DFT results

Task: estimate the HISS + transition-state theory with a kT/h prefactor result for an N vacancy near the interface of a Si3N4 layer on the polar faces of GaN (1.4 Å into the amorphous Si3N4 from interface 2, the N face, (000-1), of GaN against Si3N4, total charge +2, reaction: H in the N vacancy → the vacancy + H on a nearby anion) (remark: one path at one site in one model; not checked against measurements).
Answer: order of magnitude, log10(k/s⁻¹), of the forward rate with zero-point vibrational energy correction at 125 °C -2.6, order of magnitude, log10(k/s⁻¹), of the forward rate with zero-point vibrational energy correction at 400 °C 4.0, log10(k_rev/s⁻¹) with zero-point energy correction at 125 °C -22.0 and log10(k_rev/s⁻¹) with zero-point energy correction at 400 °C -7.5

Q: What does r2SCAN + transition-state theory with a kT/h prefactor give for O-vacancy defect near the interface of an amorphous SiO2 film on amorphous InGaZnO4 (6.4 Å into the amorphous InGaZnO4 from interface 1, total charge +2, reaction: H in the O vacancy + H on a nearby anion → the vacancy + H2) (remark: one path at one site in one model; the reactants have a lower arrangement; not checked against measurements)?
A: The order of magnitude, log10(k/s⁻¹), of the forward rate with zero-point vibrational energy correction at 125 °C is 2.8 and the order of magnitude, log10(k/s⁻¹), of the forward rate with zero-point vibrational energy correction at 400 °C is 7.2.

Task: estimate the HSE06 + transition-state theory with a kT/h prefactor result for an O vacancy near the interface of SiO2 on Si(001) (model 2) (1.4 Å into the Si from interface 1, total charge 0, reaction: Si-Si + H2O → Si-OH + H-Si) (remark: one path at one site in one model; may include a change elsewhere in the stack; not checked against measurements).
Answer: order of magnitude, log10(k/s⁻¹), of the forward rate with zero-point vibrational energy correction at 125 °C -3.0, order of magnitude, log10(k/s⁻¹), of the forward rate with zero-point vibrational energy correction at 400 °C 3.7, log10(k_rev/s⁻¹) with zero-point energy correction at 125 °C -3.9 and log10(k_rev/s⁻¹) with zero-point energy correction at 400 °C 3.2

Q: What does HISS + transition-state theory with a kT/h prefactor give for an O vacancy near the interface of SiO2 on Si0.75Ge0.25(001) strained to Si (0.1 Å into the amorphous SiO2 from interface 1, total charge 0, reaction: Si-Si + H2 → Si-H + H-Si) (remark: one path at one site in one model; not checked against measurements)?
A: The order of magnitude, log10(k/s⁻¹), of the forward rate with zero-point vibrational energy correction at 125 °C is -16.0, the order of magnitude, log10(k/s⁻¹), of the forward rate with zero-point vibrational energy correction at 400 °C is -3.9, the log10(k_rev/s⁻¹) with zero-point energy correction at 125 °C is -24.6 and the log10(k_rev/s⁻¹) with zero-point energy correction at 400 °C is -9.0.

Q: What does RPBE + transition-state theory with a kT/h prefactor give for a Ga dangling bond (backed by three N) near the interface of Si3N4 on the polar faces of Al0.25Ga0.75N (0.6 Å into the Al0.25Ga0.75N from interface 1, the metal face, (0001), of Al0.25Ga0.75N against Si3N4, total charge 0, reaction: Ga-H + H′2 → Ga-H′ + HH′) (remark: one path at one site in one model; the bonds that change differ from those named; not checked against measurements)?
A: The order of magnitude, log10(k/s⁻¹), of the forward rate with zero-point vibrational energy correction at 125 °C is -0.4, the order of magnitude, log10(k/s⁻¹), of the forward rate with zero-point vibrational energy correction at 400 °C is 5.3, the log10(k_rev/s⁻¹) with zero-point energy correction at 125 °C is -0.4 and the log10(k_rev/s⁻¹) with zero-point energy correction at 400 °C is 5.3.

Q: What does HSE06 + transition-state theory with a kT/h prefactor give for non-defect O atom near the interface of a-InGaZn4O7 with an a-Al2O3 overlayer (5.1 Å into the amorphous Al2O3 from interface 2, total charge +1, reaction: O-H → H on another O, sought towards the channel's middle) (remark: one path at one site in one model; not checked against measurements)?
A: The order of magnitude, log10(k/s⁻¹), of the forward rate with zero-point vibrational energy correction at 125 °C is -6.0 and the order of magnitude, log10(k/s⁻¹), of the forward rate with zero-point vibrational energy correction at 400 °C is 1.9.

Q: What does r2SCAN + transition-state theory with a kT/h prefactor give for a Si dangling bond (backed by two Si and one O) near the interface of HfO2 on Si(001) (0.4 Å into the Si from interface 1, the upper (001) face of Si against HfO2, total charge 0, reaction: Si• + H2O → Si-OH + H) (remark: one path at one site in one model; the released atom ends up bonded, not free; not checked against measurements)?
A: The order of magnitude, log10(k/s⁻¹), of the forward rate with zero-point vibrational energy correction at 125 °C is -2.1, the order of magnitude, log10(k/s⁻¹), of the forward rate with zero-point vibrational energy correction at 400 °C is 4.2, the log10(k_rev/s⁻¹) with zero-point energy correction at 125 °C is -7.4 and the log10(k_rev/s⁻¹) with zero-point energy correction at 400 °C is 1.1.

Task: estimate the HISS + transition-state theory with a kT/h prefactor result for a Si dangling bond (backed by two C and one N) near the interface of nitrided SiO2 on 4H-SiC(11-20) (0.6 Å into the 4H-SiC from interface 2, total charge 0, reaction: Si-H + H′2 → Si-H′ + HH′) (remark: one path at one site in one model; the same calculation in HSE06 missed its lab check).
Answer: order of magnitude, log10(k/s⁻¹), of the forward rate with zero-point vibrational energy correction at 125 °C -15.7, order of magnitude, log10(k/s⁻¹), of the forward rate with zero-point vibrational energy correction at 400 °C -3.8, log10(k_rev/s⁻¹) with zero-point energy correction at 125 °C -22.8 and log10(k_rev/s⁻¹) with zero-point energy correction at 400 °C -8.0

Q: What does HSE06 + transition-state theory with a kT/h prefactor give for an unsaturated bond on a Si atom bonded to three other Si atoms, close to the interface of Al2O3 on Si(001) (0.5 Å into the Si from interface 2, the lower (001) face of Si against Al2O3, total charge 0, reaction: Si-H → bare Si + H in a nearby bond) (remark: one path at one site in one model; this method missed its lab check)?
A: The order of magnitude, log10(k/s⁻¹), of the forward rate with zero-point vibrational energy correction at 125 °C is -17.2, the order of magnitude, log10(k/s⁻¹), of the forward rate with zero-point vibrational energy correction at 400 °C is -4.7, the log10(k_rev/s⁻¹) with zero-point energy correction at 125 °C is 4.3 and the log10(k_rev/s⁻¹) with zero-point energy correction at 400 °C is 8.1.

Task: estimate the HISS + transition-state theory with a kT/h prefactor result for Si_db (back-bonded to two Si and one O) in the vicinity of the interface of HfO2/SiO2 on a Si(001) substrate (model no. 2) (0.5 Å into the Si from interface 1, the upper (001) face of Si against SiO2, total charge +1, reaction: Si-H + H on an anion → bare Si + H2) (remark: one path at one site in one model; the reactants have a lower arrangement; the same calculation in HSE06 missed its lab check).
Answer: order of magnitude, log10(k/s⁻¹), of the forward rate with zero-point vibrational energy correction at 125 °C 2.8 and order of magnitude, log10(k/s⁻¹), of the forward rate with zero-point vibrational energy correction at 400 °C 7.1

Task: estimate the RPBE + transition-state theory with a kT/h prefactor result for the arsenic dangling bond backed by two gallium atoms in the vicinity of the interface of Al2O3 with arsenic-terminated GaAs(001) (0.7 Å into the GaAs from interface 1, the upper As-terminated (001) face of GaAs against Al2O3, total charge 0, reaction: among the atoms of As• + H2O, a step that breaks O-H and forms As-H and Al-O) (remark: one path at one site in one model; a more direct path may be much lower; the reactants have a lower arrangement; not checked against measurements).
Answer: order of magnitude, log10(k/s⁻¹), of the forward rate with zero-point vibrational energy correction at 125 °C 10.2 and order of magnitude, log10(k/s⁻¹), of the forward rate with zero-point vibrational energy correction at 400 °C 11.6

Task: estimate the r2SCAN + transition-state theory with a kT/h prefactor result for regular Hf–O bond near the interface between amorphous InGaZnO4 and amorphous HfO2 on top of it (2.3 Å into the amorphous HfO2 from interface 1, total charge 0, reaction: Hf-O + H2 → Hf-H + H-O) (remark: one path at one site in one model; not checked against measurements).
Answer: order of magnitude, log10(k/s⁻¹), of the forward rate with zero-point vibrational energy correction at 125 °C 9.3, order of magnitude, log10(k/s⁻¹), of the forward rate with zero-point vibrational energy correction at 400 °C 11.0, log10(k_rev/s⁻¹) with zero-point energy correction at 125 °C 10.1 and log10(k_rev/s⁻¹) with zero-point energy correction at 400 °C 11.5

Q: What does HSE06 + transition-state theory with a kT/h prefactor give for non-defect O atom near the interface of a-InGaZn4O7 with an a-HfO2 overlayer (2.0 Å into the amorphous InGaZn4O7 from interface 2, total charge +1, reaction: O-H → H on another O, sought towards the channel's middle) (remark: one path at one site in one model; the reactants have a lower arrangement; not checked against measurements)?
A: The order of magnitude, log10(k/s⁻¹), of the forward rate with zero-point vibrational energy correction at 125 °C is 3.0 and the order of magnitude, log10(k/s⁻¹), of the forward rate with zero-point vibrational energy correction at 400 °C is 7.3.

Task: estimate the r2SCAN + transition-state theory with a kT/h prefactor result for O-vacancy defect near the interface of an amorphous HfO2 film on amorphous Al2O3 (5.5 Å into the amorphous HfO2 from interface 1, total charge +1, reaction: H in the O vacancy → the vacancy + H on a nearby anion) (remark: one path at one site in one model; not checked against measurements).
Answer: order of magnitude, log10(k/s⁻¹), of the forward rate with zero-point vibrational energy correction at 125 °C -25.7, order of magnitude, log10(k/s⁻¹), of the forward rate with zero-point vibrational energy correction at 400 °C -9.7, log10(k_rev/s⁻¹) with zero-point energy correction at 125 °C 3.0 and log10(k_rev/s⁻¹) with zero-point energy correction at 400 °C 7.3

Task: estimate the r2SCAN + transition-state theory with a kT/h prefactor result for O-vacancy defect near the interface of an amorphous Al2O3 film on amorphous InGaZnO4 (5.1 Å into the amorphous Al2O3 from interface 2, total charge 0, reaction: the O vacancy + H2 → 2 H on its cations) (remark: one path at one site in one model; not checked against measurements).
Answer: order of magnitude, log10(k/s⁻¹), of the forward rate with zero-point vibrational energy correction at 125 °C 6.5, order of magnitude, log10(k/s⁻¹), of the forward rate with zero-point vibrational energy correction at 400 °C 9.4, log10(k_rev/s⁻¹) with zero-point energy correction at 125 °C -7.0 and log10(k_rev/s⁻¹) with zero-point energy correction at 400 °C 1.3

Task: estimate the HISS + transition-state theory with a kT/h prefactor result for an O dangling bond (backed by two Hf) near the interface of amorphous HfO2 on monolayer WSe2 (1.2 Å into the amorphous HfO2 from interface 2, total charge 0, reaction: O-H → bare O + H on a nearby anion) (remark: one path at one site in one model; may include a change elsewhere in the stack; not checked against measurements).
Answer: order of magnitude, log10(k/s⁻¹), of the forward rate with zero-point vibrational energy correction at 125 °C 9.2 and order of magnitude, log10(k/s⁻¹), of the forward rate with zero-point vibrational energy correction at 400 °C 11.0